Simulation summary

crystal; case; method; remark; enthalpy of reaction at 298 K [eV]
formation of solid molybdenum from MoCl₅(g) and 5/6 B₂H₆(g) with release of 5/3 BCl₃(g) and 5/2 H₂(g); -; ωB97M-V with measured sublimation enthalpies; this method missed its lab check; -3.50
reaction RhH(CO)4(g) + 9/4 O2(g) → Rh(s) + 4 CO2(g) + 1/2 H2O(g); -; ωB97M-V with measured sublimation enthalpies; this method missed its lab check; -12.17
reaction Ru(Me-amd)2(CO)2(g) + 4 O2(g) → Ru(s) + 4 CO2(g) + 4 HCN(g) + 2 CO(g) + 7 H2(g); Me-amd: N,N'-dimethylacetamidinate; CCSD(T) with measured sublimation enthalpies; -; -10.52
reaction Ir(EtCp)(cod)(g) + 81/2 H2O2(g) → Ir(s) + 15 CO2(g) + 51 H2O(g); cod: 1,5-cyclooctadiene; ωB97M(2) with measured sublimation enthalpies; the same calculation in ωB97M-V missed its lab check; -133.02